Simulation summary

Task: estimate the r²SCAN+rVV10 result for an inhibitor layer of trichloro(propyl)silane (bound by Si(nPr)Cl3 → SiC3H7Cl2* + Cl*) on Cu (111), bare (1.48 nm² surface unit cell, packing density 0.7 molecules/nm²).
Answer: mean length of the Si-Cu bonds to the surface 2.50 Å, mean length of the Cl-Cu bonds to the surface 2.67 Å, mean Bader charge of a molecule's largest adsorbed fragment -0.13 e and change in the cell's dipole moment from the uninhibited surface (positive if its positive end points outward) 0.19 e Å